We ran hybrid DFT (HSE06) on Al2Ge2O7 (space group P21/c) and found that its calculated minimum vertical gap between the valence and conduction bands is 5.43 eV. When Hg₁₅Cd₁₆MnO₁₆Se₁₆ (space group P1, No. 1) is calculated with DFT (r2SCAN), the shear modulus is 14 GPa and the tensile modulus is 39 GPa.